r2SCAN ΔSCF on r2SCAN+rVV10 geometries predicts that an O atom (in a molecule with no bond to the surface; bonded to C; one of 6 alike) of intact adsorbed dicobalt hexacarbonyl tert-butylacetylene on α-cristobalite SiO2(101) with 4.9 single silanols per nm² (coverage 0.61 per nm²) (remark: not checked against measurements) has a core-level O 1s binding-energy shift (relative to O bonded to C in gaseous CCTBA) of -0.39 eV, an initial-state part of the O 1s shift (relative to O bonded to C in gaseous CCTBA) of 0.17 eV and a final-state (screening) part of the O 1s shift (relative to O bonded to C in gaseous CCTBA) of -0.56 eV. HSE06 ΔSCF on r2SCAN geometries predicts that the Pt_Ga defect in β-gallium oxide (charge -1, on the Ga site with 6 O at 1.94 to 2.07 Å, atom: O with 3 Ga at 1.88 to 2.08 Å and 1 Pt at 2.07 Å, 2.1 Å from the defect) (remark: such values missed their lab check) has an O 1s binding energy shift with respect to the corresponding site in the pristine bulk of -0.03 eV and an O 1s BE shift referenced to the mean over O sites in the pristine host of 0.07 eV. r2SCAN ΔSCF gives O_S-F_S in molybdenite (molybdenum disulfide) in P6₃/mmc (2H polytype, at the measured lattice, charge -1, atom: O with 3 Mo at 1.99 to 2.06 Å and 1 F at 2.55 Å, part of the defect) (remark: such values missed their lab check) an O 1s core-level binding energy shift relative to substitutional O on the S site in charge state 0 of -0.28 eV, an O 1s initial-state CLS vs. O_S (q = 0) of -0.38 eV and a final-state screening term in ΔEB(O 1s) relative to O_S(q = 0) of 0.10 eV. PBEsol ΔSCF on HSE06 geometries gives an O atom (bonded to 2 Al at 1.80 to 1.87 Å and 1 Ga at 1.84 Å; 2.9 Å from the defect's centre; 0.7 Å into the amorphous Al2O3 from the interface at the Ga face (0001) of GaN) at an O vacancy with added 2 H (charge 0; 0.7 Å into the amorphous Al2O3 from the interface at the Ga face (0001) of GaN) in a stack of Al₂O₃ on (0001) GaN (remark: atoms' shifts narrowly missed their lab check; one small model of the interface; the glass has partly ordered) a ΔEB(O 1s) referenced to the average line position inside the a-Al₂O₃ layer without the defect of -0.87 eV, a ΔE_init(O 1s) relative to the mean binding energy inside defect-free a-Al₂O₃ of -0.34 eV and a final-state term in ΔEB(O 1s), taking the interior mean of the defect-free amorphous Al₂O₃ as zero of -0.53 eV. PBEsol ΔSCF on r2SCAN+rVV10 geometries predicts that an O atom (bonded to C and Hf, and to Mo of the surface; one of 3 alike) of intact adsorbed Hf(OtBu)4 on bare Mo(110) (coverage 0.65 per nm²) (remark: not checked against measurements) has a core-level O 1s binding-energy shift (relative to O bonded to C and Hf in gaseous Hf(OtBu)4, after adding the adsorbate-free surface's work function) of -0.20 eV. r2SCAN ΔSCF predicts that an O atom (neighbours Ga at 1.93 Å (which has 4 O), Zn at 1.95 Å (4 O), Zn at 2.00 Å (4 O), Zn at 2.11 Å (5 O); 1.43 Å from the defect) at an O vacancy (charge +2; the missing O was bonded to 1 Ga and 3 Zn; nearest metals Ga at 1.8 Å, Zn at 2.2 Å, Zn at 2.3 Å, Zn at 2.3 Å and Zn at 3.1 Å) in amorphous Ga-Zn mixed oxide with a molar Ga-to-Zn ratio of 1:2 (remark: not checked against measurements; a learned potential made the glass; without the cell's charged background, about 0.2 eV higher per unit of positive charge) has an O 1s BE shift vs. mean O BE of the defect-free film of 0.60 eV. HSE06 ΔSCF on r2SCAN geometries predicts that an O atom (of a hydroxyl; neighbours Zn at 1.97 Å (which has 4 O), Zn at 2.06 Å (3 O), Zn at 2.36 Å (5 O); H at 0.984 Å; 0.98 Å from the defect) at interstitial H (charge -1; as a hydroxyl; nearest metals Zn at 2.5 Å, Zn at 2.6 Å, Zn at 2.7 Å, Zn at 2.8 Å and Zn at 2.9 Å) in amorphous Ga-Zn mixed oxide with a molar Ga-to-Zn ratio of 1:5 (remark: a learned potential made the glass; metals trap two of the electrons, and in HSE06 such forms are almost never as stable as charge +1; includes a lasting rearrangement of the glass; without the cell's charged background, about 0.2 eV higher per unit of positive charge) has an O 1s BE shift vs. mean O BE of the defect-free film of 0.88 eV. r2SCAN ΔSCF on HSE06 geometries gives an O atom (bonded to 2 Si at 1.60 to 1.64 Å with an angle of 143°; 5.0 Å from the defect's centre; 1.1 Å into the amorphous SiO2 from the Si0.75Ge0.25/SiO2 interface at the channel's upper face) at a Si vacancy with added 3 H (charge -1; 3.2 Å into the Si0.75Ge0.25 from the Si0.75Ge0.25/SiO2 interface at the channel's upper face) in a stack of HfO2/SiO2 on Si0.75Ge0.25(001) strained to Si (remark: atoms' shifts narrowly missed their lab check; one small model of the interface; the alloy is an ordered stand-in) an EB(O 1s) − mean EB(O 1s, interior of defect-free a-SiO₂ on the upper channel face) of -0.76 eV. PBEsol ΔSCF on r2SCAN+rVV10 geometries gives an O atom (in C2H6GaO; bonded to H and Ga, and to Hf of the surface) of the adsorbed product of the step O-GaEt2* + H2O → O-GaEt(OH)* + C2H6 (earlier: GaEt3 binds at O-H and loses Et as C2H6) on HfO₂(1̄11) (monoclinic, hydroxylated, 2.3 terminal OH nm⁻² + 2.3 bridging OH nm⁻²) (at a coverage of 0.76/nm²) (remark: not checked against measurements; the product may have lower forms) a ΔBE(O 1s) vs. gas-phase H₂O (reference O bonded to 2 H) of -2.72 eV. HSE06 ΔSCF gives an O atom (bonded to 1 N at 1.29 Å and 1 In at 2.21 Å with an angle of 122°; bonded to the added N; 4.1 Å into the amorphous InGaZnO4 from the interface) at an O vacancy with added N (charge +4; spin moment 1 μB; 3.4 Å into the amorphous InGaZnO4 from the interface) in a stack of amorphous Al₂O₃/amorphous InGaZnO₄ heterostructure (remark: atoms' shifts narrowly missed their lab check; one small model of the interface; the mean of any spin-split line; includes a wider rearrangement of the stack; an unsure alignment; atoms move off their sites; the defect has rebonded away from its first site) a ΔEB(O 1s) referenced to the average line position inside the a-InGaZnO₄ layer without the defect of 3.11 eV. PBEsol ΔSCF on HSE06 geometries predicts that an O atom (bonded to 1 H at 0.98 Å and 1 Si at 1.64 Å with an angle of 112°; bonded to the added H; 1.5 Å into the amorphous SiO2 from the interface) at an O vacancy with added H (charge -1; 0.8 Å into the amorphous SiO2 from the interface) in a stack of 4H-SiC(112̄0) with an overlayer of SiO₂ (remark: atoms' shifts narrowly missed their lab check; one small model of the interface; its carriers may lie in a trap of the stack's own; the passivant doesn't stay bonded at the defect) has an EB(O 1s, with defect) − EB(O 1s, same atom without defect) of -1.37 eV, an initial-state part of the defect-induced O 1s BE shift (same atom, with vs. without the defect) of -1.69 eV and a contribution of final-state screening to the oxygen 1s XPS shift compared with the same atom without the defect of 0.32 eV. HSE06 ΔSCF on r2SCAN geometries predicts that an O atom (neighbours Ga at 1.88 Å (which has 4 O), Ga at 1.95 Å (5 O), In at 2.18 Å (6 O), Zn at 2.22 Å (5 O); 3.56 Å from the defect) at interstitial H (charge -1; as H on metal; nearest metals Ga at 1.6 Å, Zn at 1.8 Å, Ga at 2.9 Å, Ga at 3.2 Å and In at 3.4 Å) in amorphous 3:2:1 indium-gallium-zinc oxide (remark: not checked against measurements; a learned potential made the glass; usually not the lowest form at this charge; without the cell's charged background, about 0.2 eV higher per unit of positive charge) has an O 1s BE shift vs. mean O BE of the defect-free film of 0.25 eV. HSE06 ΔSCF predicts that an O atom (bonded to 1 Zn at 1.98 Å and 3 In at 2.11 to 2.34 Å; 4.7 Å from the defect's centre; 2.4 Å into the amorphous In3GaZn2O8 from the interface) at an O vacancy (charge 0; 5.2 Å into the amorphous In3GaZn2O8 from the interface) in a stack of amorphous Al2O3 on amorphous In3GaZn2O8 (remark: atoms' shifts narrowly missed their lab check; one small model of the interface) has a ΔEB(O 1s) referenced to the average line position inside the a-In₃GaZn₂O₈ layer without the defect of 0.12 eV. r2SCAN ΔSCF predicts that Zr_Al-Zn_Al in alpha-alumina in R3̄c (charge 0, atom: O with 2 Al at 1.84 Å, 1 Zr at 2.07 Å and 1 Zn at 2.30 Å, 2.1 Å from the defect) (remark: such values missed their lab check) has an O 1s binding energy shift with respect to the pristine bulk of -0.47 eV, an initial-state term of ΔEB(O 1s) (defective minus perfect crystal) of -0.09 eV and a ΔEB(O 1s) due to final-state effects (vs. the pristine host) of -0.38 eV. HSE06 ΔSCF on r2SCAN geometries gives an O atom (neighbours Ga at 1.83 Å (which has 4 O), Ga at 1.87 Å (4 O), Zn at 1.94 Å (3 O); 2.61 Å from the defect) at interstitial H (charge -1; as H on metal; nearest metals Zn at 1.6 Å, Zn at 1.7 Å, Zn at 2.8 Å, Ga at 3.0 Å and Zn at 3.1 Å) in amorphous Ga-Zn mixed oxide with a molar Ga-to-Zn ratio of 2:1 (remark: not checked against measurements; a learned potential made the glass; usually not the lowest form at this charge; without the cell's charged background, about 0.2 eV higher per unit of positive charge) an O 1s BE shift vs. mean O BE of the defect-free film of 0.13 eV. HSE06 ΔSCF on r2SCAN+rVV10 geometries gives an O atom (bonded to Ga and As of the surface) of adsorbed atomic O on clean GaAs(110) (at a coverage of 0.74/nm²) (remark: not checked against measurements; a bond of the surface opens) a ΔBE(O 1s) vs. gas-phase H₂O (reference O bonded to 2 H) of -5.22 eV.